Calculated properties

α-cristobalite SiO2(101) surface with 4.9 single silanol groups per nm², band of the B-O stretch of O bonded to B and Si (mixed with the symmetric B-O stretch of OH bonded to B; one mode per cell) at the reacting site before the step B-O-H* + HfCl4 → B-O-HfCl3* + HCl (earlier: BCl3 binds at O-H and loses Cl as HCl, then H2O replaces the grafted group's Cl with OH, releasing HCl (twice)), A_cell = 1.6 nm² / r2SCAN+rVV10 (remark: not checked against measurements) / absolute IR intensity A per cell (E-field perpendicular to the surface): 240 km/mol